Compound & Space group & Method & Result \\
\hline
MoRh6Ir2 & C2/m, No. 12 & r²SCAN & small-sphere absorption in water over the 400–700 nm range 6.7 μm²/μm³; small-sphere absorption in water over the 700–1350 nm range 1.7 μm²/μm³ \\
ordered LaGe0.25Si0.75 & Pmm2, No. 25 & r²SCAN & La 5d PDOS at EF (states/eV/La atom) 0.63; La 4f PDOS at EF (states/eV/La atom) 0.075; Ge 4s PDOS at EF (states/eV/Ge atom) 0.019; Ge 4p PDOS at EF (states/eV/Ge atom) 0.15; Si 3p PDOS at EF (states/eV/Si atom) 0.16 \\
CaAg2PuCl8 & P2/m & r2SCAN+rVV10 & splitting between the top valence band and the next same-spin band 0.00 eV \\
RbBiGeSe3 & P21/m & r2SCAN+rVV10 & main component Vzz of the EFG tensor at Rb -3.05 ×10²¹ V/m²; asymmetry parameter η of the Rb EFG tensor 0.78; unsigned quadrupole coupling constant (QCC) of Rb 9.84 MHz; highest zero-field quadrupole resonance frequency of the Rb nuclei 5.40 MHz; main component Vzz of the EFG tensor at Bi 3.50 ×10²¹ V/m²; asymmetry parameter η of the Bi EFG tensor 0.86 \\
InTi4Se8 & F-43m, No. 216 & r²SCAN & average on-site plus induced spin moment μs per Ti 0.70 μB \\
Mg6Ir11B6 & Pmmm, No. 47 & r²SCAN & Ir 5d electron count per atom (filled states) 8.1; DOS-weighted average of E − EF over occupied Ir 5d states -3.52 eV; B 2p electron count per atom (filled states) 2.6; DOS-weighted average of E − EF over occupied B 2p states -5.36 eV \\
Ti6Pd5Al & Immm, No. 71 & r²SCAN & maximum sphere-projected spin moment 0.69 μB; energy of the lowest competing magnetic order relative to the lowest altermagnetic order -18 meV per magnetic atom \\
K2EuIrO6 & Fm-3m & r²SCAN & abs(m_spin) on Eu (SOC) 5.91 μB; abs(m_spin) on Ir (SOC) 0.48 μB \\
Hf3Ni2Ir & Cmmm, No. 65 & r²SCAN & R at λ = 450 nm 38 %; R at λ = 550 nm 45 %; R at λ = 633 nm 48 %; R at λ = 650 nm 49 % \\
Y8C3OSe4 & R-3m & r²SCAN & main component Vzz of the EFG tensor at C -0.29 ×10²¹ V/m²; asymmetry parameter η of the C EFG tensor 0.27; main component Vzz of the EFG tensor at O -0.30 ×10²¹ V/m²; asymmetry parameter η of the O EFG tensor 0.00; unsigned quadrupole coupling constant (QCC) of O 0.186 MHz; highest zero-field quadrupole resonance frequency of the O nuclei 0.056 MHz \\
Sc5Ga2Ge & I4/mcm, No. 140 & r²SCAN & Sc 3d electron count per atom (filled states) 1.8; DOS-weighted average of E − EF over occupied Sc 3d states -1.50 eV; Ga 4s electron count per atom (filled states) 1.2; DOS-weighted average of E − EF over occupied Ga 4s states -6.59 eV; Ga 4p electron count per atom (filled states) 2.7; DOS-weighted average of E − EF over occupied Ga 4p states -2.07 eV \\
FeV(PO4)2 & P1 & r2SCAN+U & O 2p electron count per atom (filled states) 5.1; normalized first moment of the occupied O 2p projected density of states about the VBM -4.60 eV \\
ordered Rb0.5K0.5MgSb & P4mm, No. 99 & r2SCAN+rVV10 shifted to the HSE06 gap & real part of the refractive index at 589 nm with the electric field perpendicular to c 3.25; n (E ∥ c, λ = 589 nm) 3.04 \\
Mg8PtZn2 & C2/m, No. 12 & r²SCAN & interband ε2 at 3 eV 6.8; interband ε2 at 5 eV 2.1 \\
CuMgFeF6 & P42nm & r2SCAN+U & cell volume per atom 11.4 Å3/atom \\
GaPSe2S2 & P222, No. 16 & r2SCAN+rVV10 & CBM effective mass 1.50 m_e \\
Ca3NiP4 & Immm & r²SCAN & ΔEf -1.04 eV atom⁻¹ \\
Sr3YCo2O8 & Pm, No. 6 & r2SCAN+U & ΔEf -2.50 eV atom⁻¹ \\
ordered Sc2AgIn0.5Ga0.5 & R-3m, No. 166 & r²SCAN & bulk elastic modulus 85 GPa \\
Ca2AgAu2Zn & Ibam & r²SCAN & main component Vzz of the EFG tensor at Zn 1.31 ×10²¹ V/m²; asymmetry parameter η of the Zn EFG tensor 0.85; unsigned quadrupole coupling constant (QCC) of Zn 3.85 MHz; highest zero-field quadrupole resonance frequency of the Zn nuclei 1.04 MHz \\
W5Mo7 & C2/m, No. 12 & r²SCAN & Mo–Mo nearest-neighbor distance 2.73 angstrom; minimum W–Mo interatomic distance 2.73 angstrom \\
Ag(BF4)3 & R3c, No. 161 & r2SCAN shifted to the HSE06 gap & computed blueshift of the absorption onset from the bandgap 0.01 eV; threshold energy for direct absorption of 10 per micrometer 1.90 eV; coefficient of direct absorption for 589 nm light 16 per μm; η_max of an ideal 0.5 μm thick solar cell (direct transitions only) 28.9 % \\
CuSn(PO4)2 & P21/m, No. 11 & r²SCAN & me*[010] 33 m_e \\
Pb4Te3I2 & C2/m, No. 12 & r2SCAN+rVV10 & energy above the ground-state hull 21 meV atom⁻¹; cohesive energy of the solid 3.09 eV atom⁻¹; mass per unit volume 7.17 g/cm^3; ΔHf (incl. SOC) -0.463 eV atom⁻¹ \\
Cu5Sb2 & Ibam & r²SCAN & ΔEf 0.09 eV atom⁻¹ \\
Mn3Fe2Ge3 & P63/mcm, No. 193 & r²SCAN & main component Vzz of the EFG tensor at Mn -1.44 ×10²¹ V/m²; asymmetry parameter η of the Mn EFG tensor 0.16; unsigned quadrupole coupling constant (QCC) of Mn 11.5 MHz; highest zero-field quadrupole resonance frequency of the Mn nuclei 3.43 MHz; main component Vzz of the EFG tensor at Fe -3.22 ×10²¹ V/m²; asymmetry parameter η of the Fe EFG tensor 0.00 \\
V4Al2CN & P-3m1, No. 164 & r²SCAN & unscreened intraband plasma energy 3.90 eV; unscreened plasma energy (minimum over polarisation directions) 1.80 eV; energy of the lowest-lying plasmon 18.27 eV; solar-weighted absorptance of an optically thick sample 47 %; light transmittance τv of a 10 nm layer 25 %; hyperbolic bandwidth 0.00 eV \\
Ca11AlAs9 & Iba2, No. 45 & r²SCAN & computed band-gap energy 1.63 eV \\
Rb2PdO2 & Immm, No. 71 & r²SCAN & cell volume per atom 17.9 Å3/atom \\
CdGa2Po4 & I-4 & r2SCAN+rVV10 & in-plane (ab) hole effective mass 0.38 m_e; mh* (∥ c) 0.46 m_e \\
K2FeVS4 & Fddd, No. 70 & r2SCAN+rVV10 shifted to the HSE06 gap & n(0) 2.28; high-frequency relative permittivity 5.18; index of refraction n for 589 nm light 2.50; double refraction at long wavelengths 0.481; birefringence at 589 nm 0.766; threshold energy for direct absorption of 1 per micrometer 2.58 eV \\
Ga2GeV12S24 & Imm2, No. 44 & r²SCAN & V 3d electron count per atom (filled states) 3.8; normalized first moment of the occupied V 3d projected density of states about the VBM -2.54 eV; S 3p electron count per atom (filled states) 4.5; normalized first moment of the occupied S 3p projected density of states about the VBM -3.79 eV \\